Simulation summary

r2SCAN+rVV10, harmonic predicts that Cs2KYI6 (space group Fm-3m) has a minimum r2SCAN phonon frequency at cell-doubling zone-boundary points (negative if imaginary) of -25 cm⁻¹, a highest q = 0 phonon frequency from the analytic part of the r2SCAN dynamical matrix of 175 cm⁻¹, an upper limit of the phonon spectrum calculated with vdW-corrected r²SCAN of 196 cm⁻¹, a frequency of the most unstable phonon mode in r2SCAN with van der Waals corrections (negative, or 0 if none is unstable) of -25 cm⁻¹, a lowest zone-center optical phonon frequency (dispersion-corrected r2SCAN, negative if imaginary) of -25 cm⁻¹ and an octahedral rotation mode frequency from vdW-corrected r2SCAN (negative values denote imaginary modes) of -25.4 cm⁻¹.

r2SCAN, harmonic predicts that SrNiH3 (space group Pm-3m) has a minimum r2SCAN phonon frequency at cell-doubling zone-boundary points (negative if imaginary) of -114 cm⁻¹, a highest q = 0 phonon frequency from the analytic part of the r2SCAN dynamical matrix of 1056 cm⁻¹, a maximum phonon wavenumber at the r2SCAN level of 1062 cm⁻¹ and a frequency of the lowest-lying optic mode at the Brillouin-zone centre (r²SCAN, imaginary taken as negative) of 157 cm⁻¹.